First-principles data

crystal	space group	system	theory	result
Be5STe4	R3m	+2% biaxial strain in the (10-10) plane, other dimensions held	DFT-PBEsol	lowest zone-center optical phonon frequency (negative if imaginary) 47.32 cm^-1
ZrTeH2	R3m	-	MACE-MPA-0 (machine-learned potential)	lowest zone-center optical phonon frequency (negative if imaginary) 124.2 cm^-1
LiTaF6	Fm-3m	on the lattice of LiVF6	r2SCAN+D3(BJ)-ATM	lowest zone-center optical phonon frequency (negative if imaginary) -97.72 cm^-1; average ε∞ 2.087; directionally averaged long-wavelength refractive index 1.445; birefringence (ne − no) 0.000
CoZn3	I4/mmm	on the lattice of CoPt3	DFT-PBEsol	lowest zone-center optical phonon frequency (negative if imaginary) 101.6 cm^-1
Mg2LuZn4	I4/mmm	-	DFT-PBEsol	lowest zone-center optical phonon frequency (negative if imaginary) 44.74 cm^-1
wurtzite MgTe	P63mc	+0.75% biaxial strain in the (0001) plane	PET-OMAD-S+D3(BJ) (machine-learned potential)	lowest zone-center optical phonon frequency (negative if imaginary) 27.31 cm^-1; mean κ_lat (T = 300 K) 6.732 W/(m K); lattice thermal conductivity perpendicular to the c axis at 300 K 6.522 W/(m K); c-axis lattice thermal conductivity at 300 K 7.153 W/(m K); average lattice thermal conductivity of the isotopically pure crystal at 300 K 6.940 W/(m K)
Al3PAs2	I-4m2	-	DFT-PBEsol	lowest zone-center optical phonon frequency (negative if imaginary) 88.34 cm^-1; average ε∞ 9.148; mean κ_lat (T = 300 K) 44.81 W/(m K); lattice thermal conductivity perpendicular to the c axis at 300 K 48.71 W/(m K); average lattice thermal conductivity of the isotopically pure crystal at 300 K 44.81 W/(m K); directionally averaged long-wavelength refractive index 3.025
FePd	I41/amd	+1% biaxial strain in the (001) plane, other dimensions held	hybrid DFT (HSE06)	lowest zone-center optical phonon frequency (negative if imaginary) -213.5 cm^-1
KAcPb2Se4	I4/mmm	-	SevenNet-l3i5 (machine-learned potential)	lowest zone-center optical phonon frequency (negative if imaginary) -39.94 cm^-1
CdHg2ZnTe4	R3m	-	DFT (r2SCAN)	lowest zone-center optical phonon frequency (negative if imaginary) 17.93 cm^-1; lattice thermal conductivity perpendicular to the c axis at 300 K 1.313 W/(m K)
RhTlRb2F6	Fm-3m	-	B1WC	lowest zone-center optical phonon frequency (negative if imaginary) -70.79 cm^-1
ZnCuAgSiSe4	I-4	+1% (100) biaxial strain	PET-MAD-S 1.6 (machine-learned potential)	lowest zone-center optical phonon frequency (negative if imaginary) 47.23 cm^-1